DFT results

compound	space group	system	method	result
ZrZnBi	P4/nmm	-	DFT (r2SCAN)	ΔHf -0.11 eV/atom
Hf2Ta3C4N	I4/mmm	-	DFT (r2SCAN)	magnetization M 0.00 Bohr magnetons per atom
Mn2SiO4	Fddd	element: Mn	PBEsol+U+V	average U value from linear response theory 6.27 eV; mean linear-response V (metal–ligand) 0.68 eV; PBEsol+U+V d-orbital weight at the VBM 27 %
FeOCl·2H2O	P2/c, #13	-	r2SCAN+rVV10	calculated band gap Eg 1.95 eV
Br3C2NS2	Cm, #8	-	r2SCAN+D4	mean atomic volume 25.4 Å^3/atom
GeHg2Te4	I-42m, #121	-	r2SCAN+rVV10	ΔHf -0.04 eV/atom
Cl4I2MoTi	C2, #5	-	r2SCAN+U+rVV10	crystallographic density Dx 3.77 g/cm³; decomposition energy ΔEd (compound minus competing phases) 40 meV atom⁻¹
CrK3Mn2O6	C2/m, #12	-	r2SCAN+U+rVV10	ΔHf -1.99 eV/atom
B2GaIr5Sc2	P4/mbm, #127	-	DFT-PBE	calculated band gap Eg 0.00 eV
As3Ba2FMn3	R-3m, #166	-	r2SCAN+rVV10	crystallographic density Dx 5.29 g/cm³; decomposition energy ΔEd (compound minus competing phases) 100 meV atom⁻¹; atomisation energy per atom 4.22 eV/atom
Co8MnTa3	P-4m2, #115	-	DFT (r2SCAN)	ΔHf -0.12 eV/atom
BaCu2O3	Cmmm	-	r2SCAN+rVV10	maximum on-site magnetic moment 0.50 μ_B; μ_0M_s 0.00 T; FM stabilisation energy against the most favourable competing order -95 meV per magnetic atom